{"formula": "gas-phase dissociative ionization e⁻ + MeCp → C6H6 (SMILES CC1=CC=C[C]1) + H⁺ + 2 e⁻", "case": "parent molecule: methylcyclopentadienyl radical", "xc": "B2GP-PLYP-D3(BJ)//ωB97X-D3(BJ)", "remark": "not checked against measurements", "thermochemical onset at 0 K [eV]": 18.39}
{"formula": "dissociative (e,2e) reaction of gas-phase SbHBr2 leading to neutral SbHBr and the Br⁺ ion", "xc": "r²SCAN-D4//ωB97X-D3(BJ)", "remark": "not checked against measurements", "thermochemical onset at 0 K [eV]": 14.57}